Zr2TiPtSi4 (Pm, monoclinic) by PET-OMat-S (machine-learned potential) → bulk elastic modulus 141 GPa
Sc2InN3 (Immm, orthorhombic) by PBE → cell volume per atom 12 Å³ per atom
L12 PtNi3 (Pm-3m), (111) surface, 8.4 Å film by PBE → surface energy σ 1.8 J/m2
WMoO6 (Pm, monoclinic) by r2SCAN (remark: doubtful) → reciprocal of the direction-averaged inverse hole effective mass 1.745 mₑ